First-principles data

We ran PBEsol on a (001) slab of manganese tungstate (P2/c) (film thickness 7.5 Å) and found that its mean distance to the closest neighbouring atom is 1.861 angstrom, its slab thickness between the outermost nuclei is 6.812 angstrom and its closest atom–atom distance is 1.778 angstrom.
We ran AM05 on the neutral V(Mg) defect in ordered Mg0.25Cd0.5Zn0.25S (P3m1) (supercell size: 32 atoms, reference: pure elements) (remark: doubtful: it includes the strain energy of another functional's geometry) and found that its formation enthalpy is 5.52 eV.